First-principles data

| Compound | System | Functional | Remark | log10 of the relative uptake rate on Cu(111) versus SiO2 at 150 °C |
|---|---|---|---|---|
| bare Cu(111) versus amorphous SiO2 with 4.1 OH per nm² | initial uptake of tetrakis(tert-butoxo)hafnium after the inhibitor acetic acid (100 Pa; a layer with a one-molecule gap in each cell wherever it stays), precursor at 10 Pa | transition-state theory on optB88-vdW//r2SCAN+rVV10 (no better than guessing on published processes) | r2SCAN+rVV10 missed its lab check on sticking probabilities; first steps on ideal surfaces, not a film's selectivity; one patch of a glass that a learned potential made; the slab has a lower form; this approach missed its lab check on selectivity; uptake on Cu(111) is rough; uptake on SiO2 may be too high | -20.4 |